crystal	symmetry	system	functional	remark	result
ordered Cd0.5Zn0.5Al1.5Ga0.5O4	R3m	-	LAK	doubtful: it includes the strain energy of another functional's geometry	formation enthalpy -2.63 eV/atom
In3Al2GaZn3O12	Cm	-	PBE	-	formation enthalpy -1.90 eV/atom
MgZnSe2	P3m1	Al substituting for Zn, 1 in 9	r2SCAN	-	substitution energy 1.20 eV
ordered YSc1.5Al0.5N3	P3m1	Ba_Y (site 2 of 2), 25% Ba	LDA	-	calculated HOMO-LUMO energy gap ΔEHL 0.000 eV
In3GaSe4	Cm	Pb substituting for Ga, under +1% of biaxial strain in the (10-10) plane, 1 in 4	PBE+D3(BJ)	doubtful: the moment doesn't fit the electron count, so bands are partly filled on this k-mesh	calculated HOMO-LUMO energy gap ΔEHL 0.000 eV
SiGe7	P-43m	-	PET-OMat-S (machine-learned potential)	-	GH 44.95 GPa; polycrystalline Young's modulus (Hill) 107.2 GPa; ΔE_mix vs. Fd-3m Si and Fd-3m Ge 9.868 meV/atom; ν (Hill average) 0.193; theoretical Vickers hardness (Hv, empirical model) 6.788 GPa; longitudinal sound velocity vl (polycrystalline) 4.983 km/s
HfWO4	Cmmm	(010) surface, 13.9 Å film	r2SCAN	-	mean nearest-neighbour (NN) spacing 1.995 Å; film thickness t from the outermost nuclear positions 13.04 Å; minimum distance between any two atoms 1.878 Å
diantimony tritelluride	-	isolated sheet	r2SCAN	-	ionization potential (IP) 5.12 eV
ordered HfSn0.5Ge0.5O4	Pm	-	MACE-MPA-0+D3(BJ) (machine-learned potential)	-	formation enthalpy -2.71 eV/atom
tungsten diphosphide	C2/m	(1 1 0) slab, 11.6 Å film	PBEsol	-	γ_surf 1.60 J m⁻²
C6Si5Sn	P31m	v_C^{0} (site 3 of 3), 36-atom cell	r2SCAN	doubtful	M_tot per cell 0.221 Bohr magnetons; largest atomic spin magnetic moment 0.017 Bohr magnetons
ordered Hf0.5ZrTi0.5S3O	C2	-	WC	doubtful: the cell and its end members may not have kept one structure	excess enthalpy over a mechanical mixture of C222 HfZr2TiO8 and C222 HfZr2TiS8 211.2 meV/atom